Calculated properties

the gas-phase dissociative electron attachment e⁻ + GaMe2(vinyl) → GaMe(vinyl)⁻ + CH3 by PBE0-D3(BJ)//ωB97X-D3(BJ) (remark: not checked against measurements) => thermochemical threshold at 0 K 2.12 eV
the gas-phase dissociative electron attachment e⁻ + HfF2(NH3) → HfF(NH3)⁻ + F by B2GP-PLYP-D3(BJ)//ωB97X-D3(BJ) (remark: not checked against measurements; the spin-orbit correction may lower a closed shell slightly too much; a ground state's spin is unsure) => thermochemical threshold at 0 K 6.59 eV
gas-phase DEA reaction N₂O + e⁻ → N₂ + O⁻, parent molecule: nitrous oxide by CCSD(T)//ωB97X-D3(BJ) (remark: not checked against measurements) => thermochemical threshold at 0 K 0.18 eV
the gas-phase dissociative ionization e⁻ + Si(NSi2H6) → Si⁺ + NSi2H6 + 2 e⁻ by r2SCAN-D4//ωB97X-D3(BJ) (remark: not checked against measurements) => thermochemical threshold at 0 K 12.63 eV